{"compound": "LaRhSiN", "space_group": "P4/nmm", "method": "HISS", "theoretical band gap [eV]": 0.0}
{"compound": "In3AlAs3Sb", "space_group": "Pmm2", "system": "at 1.5 GPa", "method": "HSE06", "volume [Å³/atom]": 28}
{"compound": "Rb2TeBr3Cl3", "space_group": "Cm", "method": "r²SCAN+D3(BJ)-ATM", "hole mass (harmonic mean over directions) [m_e]": 1.503}
{"compound": "magnesium beryllium selenide MgBe3Se4", "space_group": "P-43m", "method": "r2SCAN", "mean lattice thermal conductivity at 300 K [W/(m K)]": 30.07, "mean lattice thermal conductivity at 300 K with a single isotope of each element [W/(m K)]": 34.28}
{"compound": "ordered Ba0.5Ca0.5AgAs", "space_group": "P-3m1", "system": "(11-20) biaxial strain, ε∥ = +2%, ε⊥ = 0", "method": "BEEF-vdW", "lowest optical phonon at the zone centre (negative if imaginary) [cm⁻¹]": 39.03}
{"compound": "Ca3Ga2As4", "space_group": "C2/c", "method": "HSE06", "energy of formation [eV/atom]": -1.0}
{"compound": "Li3AsSe4", "space_group": "P-43m", "method": "SCAN+rVV10", "mean electron mass [m_e]": 0.27}
{"compound": "CsCl2", "space_group": "C2/m", "method": "HLE16", "mean electronic relative permittivity": 2.737, "long-wavelength refractive index (mean over directions)": 1.655}
{"compound": "CsCl-type cobalt aluminide", "system": "+3% [001]/[110] shear strain", "method": "HSE06", "remark": "without LO-TO splitting", "top optical phonon [cm-1]": 364}
{"compound": "Ba2Ag2IBr5", "space_group": "Cm", "method": "HISS", "theoretical band gap [eV]": 4.3}
{"compound": "RbTlCu2I4", "space_group": "I222", "method": "SevenNet-0 (machine-learned potential)", "volume [Å³/atom]": 44}
{"compound": "TiMo3S6Te2", "space_group": "P3m1", "system": "+3% biaxial strain in the (0001) plane, other dimensions held", "method": "HSE06+D3(BJ)", "density of states within about 0.4 eV of the Fermi level [states/eV per atom]": 0.135, "energy relative to the unstrained cell [meV/atom]": 26.27, "mean in-plane stress, positive in tension [GPa]": 7.140}
{"compound": "Mg2ZrZn6 intermetallic", "space_group": "P6/mmm", "method": "vdW-DF", "density of states within about 0.2 eV of the Fermi level [states/eV per atom]": 0.459}
{"compound": "gallium(II) sulfide", "space_group": "R-3m", "system": "+2.25% [1-100]/[0001] shear strain", "method": "r²SCAN+D3(BJ)", "energy relative to the unstrained cell [meV/atom]": 0.419, "shear stress [GPa]": 0.229}
{"compound": "NbRuIrCo intermetallic", "space_group": "Pmmm", "system": "(001) in-plane biaxial strain of +0.8%", "method": "MACE-MPA-0 (machine-learned potential)", "remark": "without LO-TO splitting", "top optical phonon [cm-1]": 194}
{"compound": "ordered Cs0.5Rb0.5KAuSb", "space_group": "Pm", "system": "(001) in-plane biaxial strain of -1.5%", "method": "r2SCAN", "longest distance from Au to its first shell of neighbours [Å]": 2.659, "strain normal to the (001) plane [%]": 2.116}
{"compound": "La3AgN3", "space_group": "P4/mmm", "method": "PET-OMat-S (machine-learned potential)", "bulk modulus [GPa]": 103}
{"compound": "NbSi2C3", "space_group": "I-4m2", "method": "r2SCAN", "volume [Å³/atom]": 12}
{"compound": "Ta2Ru", "space_group": "P-3m1", "method": "r²SCAN+SOC", "remark": "doubtful: it includes the strain energy of another functional's geometry", "energy relative to the I4/mmm structure [meV/atom]": -0.47}
{"compound": "ordered Cd0.625Hg0.375S", "space_group": "P3m1", "method": "r2SCAN", "remark": "without LO-TO splitting", "top optical phonon [cm-1]": 293}
{"compound": "Fe2Al3Ga", "space_group": "C2", "system": "-1% biaxial strain in the (001) plane", "method": "CHGNet 0.3.0 (machine-learned potential)", "remark": "without LO-TO splitting", "top optical phonon [cm-1]": 370}
{"compound": "pyroxene-type BiGaO3", "system": "(010) biaxial strain, ε∥ = +1.5%, ε⊥ = 0", "method": "HSE06", "theoretical smallest direct gap [eV]": 3.152}
{"compound": "Tl2SCl6", "space_group": "Fm-3m", "method": "PBEsol", "theoretical band gap [eV]": 1.9}
{"compound": "CdHg2BeTe4", "space_group": "I-4", "method": "r2SCAN", "lowest optical phonon at the zone centre (negative if imaginary) [cm⁻¹]": 25.97}